Computed values

compound; space group; case; functional; remark; result
an adlayer of atomic Zn on Ni(111); -; 0.85 nm² cell; harmonic free energies on rev-vdW-DF2; "not checked against measurements; rough, and ignores reactions"; equilibrium coverage (400 °C, under 10 Pa of Zn) 14.2 per nm²
a free-standing (010) film of 6 cation layers cut from polar orthorhombic (Pca21) Hf0.5Zr0.5O2; -; polar axis c, Hf and Zr in alternate planes, with 2 × (O replaced by 2 F) on each face per 27 Å² cell; r2SCAN+rVV10; "not checked against measurements; it may have no barrier to the lower form; only metastable"; "avg. bond length of surface F (CN = 2) 2.13 Å; Bader partial charge averaged over surface fluorine atoms bridging 2 cations -0.74 e; avg. bond length of surface O (CN = 4) 2.21 Å; Bader partial charge averaged over surface oxygen atoms bridging 4 cations -1.33 e"
surface reaction NH(ads) → H(ads) + N(ads) on Cu(111); -; -; rev-vdW-DF2; this method missed its lab check; intrinsic activation energy of the surface step, from the adsorbed reactant 2.10 eV
gas-phase reaction Hf(NHEt)(NMe2)3 → Hf(NMe2)3 + NHEt; -; -; a collision-limit estimate on r2SCAN-D4//PBE0-D3(BJ); not checked against measurements; "log10(k∞,max/s⁻¹) at 200 °C -23.7; log10(k∞,max/s⁻¹) at 300 °C -16.1; log10(k∞,max/s⁻¹) at 400 °C -10.9"
Si(OH)₃–OSi(OH)₃ + H₃O⁺(aq) (Si–O acid hydrolysis, SiO₂ cluster model); -; associative pathway, 4 additional explicit waters, etchant concentration 1 mol/L; r2SCAN-D4/SMD//B3LYP-D4; "this method missed its lab check; probably too high, as the hydronium must stay beside the bond"; "ΔGRC relative to isolated reactants (T = 25 °C) 3.6 kJ/mol; relative Gibbs energy of TS1 (Si-O formation, 25 °C, separated reactants taken as zero) 61.6 kJ/mol; free energy of intermediate 1 (adduct) at 25 °C with respect to the separated reactants 53.9 kJ/mol; G_rel of intermediate 2 (adduct, 25 °C, reference: reactants at infinite separation) 69.0 kJ/mol; Gibbs free energy of the third intermediate (adduct) relative to the separated reactants at 25 °C 75.2 kJ/mol; ΔG(isolated reactants → Si–O cleavage TS4) at 25 °C 76.9 kJ/mol"
pristine Ir(111); -; "C atom (bonded to 3 H and C; C-C 1.52 Å; 2.9 Å above the adsorbate-free surface's top heavy atom) of intact adsorbed AlEt3, surface concentration Γ = 0.98 nm⁻²"; RPBE ΔSCF on r2SCAN+rVV10 geometries; "its lab check passed, but had no case like this; partly dissociated, with a bond stretched by over 18%"; C 1s XPS peak position on a Fermi-referenced binding-energy scale calibrated with one measured line 284.07 eV
bare TiN(100); -; "(benzene)(1,3-cyclohexadiene)ruthenium adsorbed on a full inhibitor layer of acetic acid (bound by AcOH → C2H3O2* + ½ H2; 5.6 per nm²), less one molecule per cell,, 1.78 nm² cell"; optB88-vdW//r2SCAN+rVV10; "not checked against measurements; its electronic state is in doubt"; molecular adsorption energy, E(surface + molecule) − E(surface) − E(molecule) -1.23 eV
otherwise H-passivated Si(001)-(2×1) surface; -; band of the wag of BH2 bonded to Ge and Si (one mode per cell) at the reacting site after the step B2H6(g) → BH3* + BH3(g) (at the two atoms of one dimer (bare Si and bare Ge)), 2.4 nm² per periodic cell; rev-vdW-DF2; the product may have lower forms; band position (harmonic approximation) 753 1/cm
the aqueous equilibrium [MoO2(C3H2O4)(OH)(H2O)]⁻ ⇌ [MoO3(C3H2O4)(H2O)]²⁻ + H⁺; -; ligand, in any protonation state: malonate; LC-ωPBE-D3(BJ)/SMD//B3LYP-D4 with no outer waters and a literature proton hydration energy; "the same calculation in ωB97M-V/SMD missed its lab check; the method's mean absolute error on like measurements is 4.1 log units"; acid dissociation constant (pKa) at 25 °C 8.2
4H-SiC(0001):OH (1 OH per top Si); -; "band of the Si-C stretch of CH3 bonded to Si (mixed with the rock of CH3 bonded to Si; 2 modes per cell) at the reacting site after the step O-H* + SiMe3(NMe2) → O-SiMe3* + HNMe2, 1.0 nm² per periodic cell"; rev-vdW-DF2; "an idealized termination; the product may have lower forms"; average length of the bonds undergoing the stretching vibration 1.876 Å
a-InGaZnO₄ (cooling rate 270 K/ps); -; O atom (bonded to 1 In and 2 Ga at 1.83 to 2.30 Å), undefected host, quenched structure no. 2; HSE06 on r2SCAN geometries; "such values missed their lab check; a learned potential made the glass"; ¹⁷O quadrupole coupling constant (C_Q) 6.09 MHz
aqueous oxidation of the Si-C bond of Si(OH)3-CH2SiH3 (a cluster model of SiC or SiCO) by H2O2 with F⁻; -; 3 additional explicit water molecules, 1 M preassociated etchant, stepwise oxidation; ωB97M-V/C-PCM//B3LYP-D4; this method missed its lab check; "Gibbs free energy barrier at 25 °C (largest rise from the reactants or any preceding minimum) 155.4 kJ/mol; log10 of the Eyring rate constant per bond (s⁻¹) at 25 °C and 1 M preassociated etchant -14.4"
monoclinic gallium oxide; -; iron dopant on a gallium site, charge +1, spin 2, on the Ga site with 6 O at a mean 2.00 Å, about C1 symmetry, nucleus: O with 1 Fe at 1.84 Å and 2 Ga at 1.90 to 2.06 Å, 1.84 Å from the atom with the most spin; HSE06 hybrid DFT; the ground state is unsure; "¹⁷O isotropic hyperfine coupling constant -7.11 MHz; anisotropic part b of the ¹⁷O hyperfine interaction (A∥ = a_iso + 2b) 4.27 MHz; ¹⁷O quadrupolar coupling constant CQ 5.99 MHz; EFG asymmetry parameter η 0.88; Voronoi spin population of the atom 0.035 electrons; s-orbital spin population in the atom's PAW sphere 0.003 electrons"
one N atom replacing one O atom in amorphous In-Ga-Zn oxide (In:Ga:Zn atomic ratio 2:3:1); -; O site originally coordinated by two Ga at 1.95 and 2.12 Å and two In at 2.13 and 2.30 Å; r2SCAN meta-GGA; "a learned potential made the glass; not checked against measurements, and a related check on crystals missed; one site in one model"; "O-vacancy filling reaction energy vs. ½N₂ (q_empty = 0, q_filled = -1, EF at CBM, favorable below zero) -0.17 eV; O-vacancy filling reaction energy vs. ½N₂ (q_empty = +2, q_filled = -1, EF at CBM, favorable below zero) 0.01 eV"
bare W(110) surface; -; "Mo(CO)6 adsorbed on a full inhibitor layer of hexanethiol (bound by HexSH → C6H13S* + ½ H2; 6.1 per nm²), less one molecule per cell,, in-plane cell area 1.48 nm²"; r2SCAN+rVV10; the reference layer relaxed to a lower form; "smallest separation between an C atom of the molecule and an H atom of an inhibitor 2.86 Å; height of the precursor Mo atom above the topmost heavy atom of the undisturbed layer 2.4 Å; net QTAIM (Bader) charge of the adsorbed species -0.08 e"
Al(acac) adsorbed on Al/Ir-terminated IrAl(110); -; acac: acetylacetonate; rev-vdW-DF2; this method missed its lab check; formation energy referenced to solid Al and gas-phase CH₄, H₂O and H₂ 1.58 eV
amorphous ternary oxide containing indium and zinc in a mole ratio of 1 to 2; -; "Zn atom (bonded to 4 O; 3.78 Å from the defect) at an O vacancy (charge 0; the missing O was bonded to 2 In and 2 Zn; nearest metals Zn at 1.7 Å, In at 1.8 Å, In at 2.1 Å, Zn at 2.9 Å and Zn at 3.5 Å)"; HSE06 on r2SCAN geometries; "such values missed their lab check; a learned potential made the glass; it may ionize in a larger cell"; C_Q(⁶⁷Zn) 19.2 MHz
bare Ru(0001) surface; -; reaction Ti(NMe2)4 → Ti(NMe2)3* + NMe2* (Ti(NMe2)4 = tetrakis(dimethylamido)titanium), in-plane cell area 1.01 nm²; RPBE//r2SCAN+rVV10; r2SCAN+rVV10 missed its lab check on barriers; energy of the transition state with respect to the separated reactants 1.24 eV
α-molybdenum disilicide; No. 139; tantalum dopant on a molybdenum site; RPBE; not checked against measurements; "relaxation volume ΔV_rel 3.3 Å³; dE_f/dε for biaxial strain in the (001) plane, tension positive -32 meV/%; ∂E_form/∂ε for [100] uniaxial loading with free lateral relaxation, tensile strain positive -12 meV/%"
gaseous Ir(CO)(CNMe); -; name: carbonyl(methyl isocyanide)iridium; B2GP-PLYP-D3(BJ)//ωB97X-D3(BJ); "not checked against measurements; a ground state's spin is unsure; the ion may have a lower form"; adiabatic ionisation potential (AIP) 7.54 eV
single Ta atom on S-deficient freestanding monolayer 1T-TiS₂, with a closest pair of S atoms removed from the top and bottom surfaces; -; at the saddle point for penetration through the sheet; r2SCAN+rVV10; -; energy required to deform the sheet 2.06 eV
amorphous silicon oxyfluoride (SiOF) whose F atomic fraction is 7% (represented by Si₃₆F₈O₆₈); -; one NO molecule, at the migration bottleneck of one glass model, centred 2.49 Å from the nearest atom before gas insertion, tightest contact 2.58 Å from guest N to host F; rev-vdW-DF2 on r2SCAN+rVV10 geometries; "not checked against measurements; the glass is a bond-switching model; the search can miss sites where the gas takes an electron or reacts"; "overall permeation barrier along the optimal minimum-energy path (MEP) through the glass, referenced to the isolated gas species 0.16 eV; diffusion activation energy ED (maximum along the most favourable pathway through the glass, measured from the most stable site) 0.45 eV"
reaction 5 Al(N(CH3)2)3(g) + TiCpCl3(g) → TiAl2(s) + 3 AlCl(g) + 15 CH3NCH2(g) + 5/2 C2H2(g) + 15/2 H2(g); -; -; r2SCAN+rVV10//rev-vdW-DF2; this method missed its lab check, putting depositions too far uphill; "reaction energy from total electronic energies 35.32 eV; ΔG_rxn (200 °C, each gas at 1 bar) 16.24 eV; ΔG_rxn (300 °C, each gas at 1 bar) 12.89 eV; ΔG_rxn (400 °C, each gas at 1 bar) 9.53 eV"
gas-phase dissociative electron attachment e⁻ + IrCp(C2H4)(CO) → Ir(C2H4)(CO) + Cp⁻; -; -; PBE0-D3(BJ)//ωB97X-D3(BJ); not checked against measurements; thermochemical threshold Eth(0 K) 2.43 eV